La$_{4}$AlSnO (space group Cmcm, No. 63), 119Sn Mössbauer spectrum; DFT (r2SCAN); isomeric shift of Sn referred to CaSnO$_{3}$ or SnO$_{2}$: 1.84 mm/s; Sn Mössbauer ΔE$_{Q}$: 0.52 mm/s; EFG V$_{zz}$ (Sn): -5.69 ×10²¹ V/m²; EFG asymmetry parameter η at the Sn site: 0.80
Cu2MnSnSe3S (space group Cm), 119Sn Mössbauer spectrum; DFT (r2SCAN); isomeric shift of Sn referred to CaSnO$_{3}$ or SnO$_{2}$: 1.85 mm/s; Sn Mössbauer ΔE$_{Q}$: -0.15 mm/s; EFG V$_{zz}$ (Sn): 1.83 ×10²¹ V/m²; EFG asymmetry parameter η at the Sn site: 0.18
Sr$_{2}$PdIn$_{2}$Sn$_{4}$ (space group I4/mmm, No. 139), 119Sn Mössbauer spectrum; DFT (r2SCAN); isomeric shift of Sn referred to CaSnO$_{3}$ or SnO$_{2}$: 2.38 mm/s; Sn Mössbauer ΔE$_{Q}$: 0.43 mm/s; EFG V$_{zz}$ (Sn): -5.21 ×10²¹ V/m²; EFG asymmetry parameter η at the Sn site: 0.06
Ba$_{4}$MgSn$_{3}$O$_{12}$ (space group Im$\bar{3}$m, No. 229), 119Sn Mössbauer spectrum; DFT (r2SCAN); isomeric shift of Sn referred to CaSnO$_{3}$ or SnO$_{2}$: 0.08 mm/s; Sn Mössbauer ΔE$_{Q}$: 0.73 mm/s; EFG V$_{zz}$ (Sn): -8.75 ×10²¹ V/m²; EFG asymmetry parameter η at the Sn site: 0.00
CdSn2F6·6H2O (space group P-1), 119Sn Mössbauer spectrum; r²SCAN+rVV10; isomeric shift of Sn referred to CaSnO$_{3}$ or SnO$_{2}$: 3.33 mm/s; Sn Mössbauer ΔE$_{Q}$: 2.14 mm/s; EFG V$_{zz}$ (Sn): -25.8 ×10²¹ V/m²; EFG asymmetry parameter η at the Sn site: 0.10
Na$_{2}$Sn(BO$_{3}$)$_{2}$ (space group R$\bar{3}$, No. 148), 119Sn Mössbauer spectrum; DFT (r2SCAN); isomeric shift of Sn referred to CaSnO$_{3}$ or SnO$_{2}$: -0.04 mm/s; Sn Mössbauer ΔE$_{Q}$: 0.09 mm/s; EFG V$_{zz}$ (Sn): -1.06 ×10²¹ V/m²; EFG asymmetry parameter η at the Sn site: 0.00
CaCu$_{4}$Sn$_{2}$ (space group I4/mcm, No. 140), 119Sn Mössbauer spectrum; DFT (r2SCAN); isomeric shift of Sn referred to CaSnO$_{3}$ or SnO$_{2}$: 1.57 mm/s; Sn Mössbauer ΔE$_{Q}$: 0.73 mm/s; EFG V$_{zz}$ (Sn): -8.44 ×10²¹ V/m²; EFG asymmetry parameter η at the Sn site: 0.56
Ca$_{2}$Au$_{9}$Sn (space group R$\bar{3}$m, No. 166), 119Sn Mössbauer spectrum; DFT (r2SCAN); isomeric shift of Sn referred to CaSnO$_{3}$ or SnO$_{2}$: 3.21 mm/s; Sn Mössbauer ΔE$_{Q}$: 0.84 mm/s; EFG V$_{zz}$ (Sn): -10.1 ×10²¹ V/m²; EFG asymmetry parameter η at the Sn site: 0.00